Simulation summary

hexagonal gallium sulfide GaS in #186, two-dimensional crystal, 1 ML
functional: LDA
ionization potential: 6.31 eV
measured: GaS (P63/mmc): ionisation energy = 6.5 eV

orthorhombic SiO2 in #33
functional: r2SCAN
remark: doubtful: it includes the strain energy of another functional's geometry
ΔHf: -3.05 eV atom⁻¹
measured: SiO2 (alpha quartz, P3121): formation enthalpy = -910.7 kJ/mol (single crystal, 298.15 K)

MoSSe in P63mc, sheet, 2 layers
functional: PBE+D3(BJ)
remark: doubtful
electron affinity (EA): 4.94 eV

tetragonal gallium aluminum antimonide Ga2AlSb3 in #119, Zn_Ga, doped at 1 in 10, biaxially strained by -1% in the (001) plane
functional: rev-vdW-DF2
remark: doubtful: it includes the strain energy of another functional's geometry
substitutional energy: 0.32 eV

ScGeSbTe4 in R3m, sheet, 1 layer
functional: rSCAN
calculated direct band gap: 0.474 eV

orthorhombic zirconium chromium nitride Zr4CrN5 in #71
functional: PBEsol
a-axis length: 3.169 Å
b: 4.510 Å
unit cell dimension c: 15.73 Å

cubic lithium zinc phosphide LiZnP in #216, (110) facet, film thickness 14.2 Å
functional: r2SCAN+D3(BJ)
ionization potential: 4.18 eV

trigonal Mg2Zn4S3Te3 in #156, V_Mg[0] (site 2 of 2), 36-atom host supercell, chemical potentials taken from the elemental phases
functional: PBEsol
E_form: 4.18 eV

orthorhombic sodium silver chloride NaAgCl2 in #59
functional: PBEsol
one-third of the trace of the high-frequency dielectric tensor: 3.709
long-wavelength refractive index n∞ averaged over polarisation directions: 1.926

trigonal GeSiCSn in #156, (11-20) facet, film thickness 3.7 Å
functional: LDA
ionization potential: 5.00 eV

fluorite-type PtAl2 in Fm-3m, (111) surface, 13.6 Å film
functional: PET-OMat-S (machine-learned potential)
surface energy: 1.06 J/m²

Ga4AsP3 in P-43m
functional: HSE06@PBE
calculated band gap: 1.91 eV
measured: GaP0.75As0.25 (alloy, F-43m): band gap = 2.12 eV (300 K, indirect, single-crystal epitaxial film, optical measurement)

InBi in F-43m, (110) surface, 12.1 Å film
functional: PBE
remark: doubtful
density of states within about 0.2 eV of the Fermi energy: 0.055 states/eV per atom

monoclinic ordered Zr0.5Ti0.5O2 in #12, (100) facet, film thickness 12.1 Å
functional: PBEsol
electron affinity (EA): 4.30 eV

hexagonal scandium silicide Sc5Si3 in #193, V_Sc[0] (8-fold site), 32-atom supercell
functional: PBE
density of states within about 0.4 eV of the Fermi energy: 0.654 states/eV per atom

In5Ga2AlSb8 in Amm2
functional: PET-OMat-S (machine-learned potential)
ΔHf: -0.11 eV atom⁻¹

AgBP2S6 in C2, sheet, 3 layers
functional: PBEsol
ionization potential: 5.72 eV

AlIn3NSb3 in R3m, Se substituting for N, under +1.2% of biaxial strain in the (0001) plane (on the ordered crystal's own axes), 1 in 4
functional: PBEsol
a-axis length: 8.587 Å
unit cell dimension c: 10.55 Å
average distance from the impurity site to its closest neighbour: 2.544 Å
change in cell volume per atom: 2.331 %

pyrite-type SnO2 in #205, (001) facet, film thickness 10.2 Å
functional: PBE+D3
ionization potential: 7.53 eV
measured: SnO2 (P42/mnm): ionisation energy = 7.9 eV (valence band maximum relative to vacuum)

orthorhombic ordered AgTiSi0.5Ge0.5 in #31, (100) facet, film thickness 7.6 Å
functional: PBEsol
surface energy: 1.78 J/m²

monoclinic zinc sulfide ZnS in #8, V_S[0] (site 5 of 5), supercell size: 30 atoms, chemical potential limit: S-rich
functional: r2SCAN
remark: doubtful: it includes the strain energy of another functional's geometry
E_form: 3.91 eV

rhombohedral ordered Mg0.75Zn0.25O in #166, (11-20) facet, film thickness 7.6 Å
functional: HSE06+D3(BJ)-ATM
electron affinity (EA): 2.75 eV

MgCdSn2O6 in R3, neutral Cd-on-Mg antisite, 40-atom cell
functional: PBE
calculated maximum gap around the Fermi energy: 1.532 eV
calculated energy gap between occupied and unoccupied states: 1.532 eV

CdI2-type HfS2, two-dimensional crystal, thickness of 2 layers
functional: LDA
ionization potential: 6.49 eV